Task: estimate the r2SCAN meta-GGA result for an In atom (bonded to 5 O and 1 H; to 6 O without the defect; 2.33 Å from the defect) at an O vacancy holding one H (charge +1; as H on metal; the missing O was bonded to 4 In; nearest metals In at 2.1 Å, In at 2.3 Å, In at 2.3 Å, In at 2.5 Å and In at 3.1 Å) in amorphous In-Ga-Zn oxide (In:Ga:Zn = 3:1:1) (remark: not checked against measurements; a learned potential made the glass; without the cell's charged background, about 0.2 eV higher per unit of positive charge; with the core hole its sign may differ).
Answer: initial-state In 1s core-level shift (CLS) from the mean In binding energy in the defect-free film 0.18 eV and initial-state In 1s core-level shift (CLS) from the same atom's binding energy in the pristine structure 0.06 eV

Task: estimate the r2SCAN meta-GGA result for an In atom (bonded to 4 O; 3.09 Å from the defect) at interstitial H (charge -1; as a hydroxyl; nearest metals Zn at 2.4 Å, Zn at 2.5 Å, Zn at 2.5 Å, Zn at 2.6 Å and In at 3.0 Å) in amorphous In-Zn-O with In:Zn = 2:1 (remark: not checked against measurements; a learned potential made the glass; it may ionize in a larger cell; metals trap two of the electrons, and in HSE06 such forms are almost never as stable as charge +1; without the cell's charged background, about 0.2 eV higher per unit of positive charge; with the core hole its sign may differ).
Answer: initial-state In 1s core-level shift (CLS) from the mean In binding energy in the defect-free film 0.29 eV and initial-state In 1s core-level shift (CLS) from the same atom's binding energy in the pristine structure 0.01 eV